crystal, space group, experimental value, functional, refractive index, birefringence
ferric titanate (Fe2TiO5), "C2/m, monoclinic", "Fe2TiO5 (pseudobrookite, Cmcm): refractive index = 2.39 (at 589 nm)", "HSE06, on the structure from r2SCAN+U, of the electrons alone, at long wavelengths", 2.174, 0.273
Y3NiBS7, "P63, hexagonal", -, "HSE06, on the structure from r2SCAN, of the electrons alone, at long wavelengths", 2.577, 0.051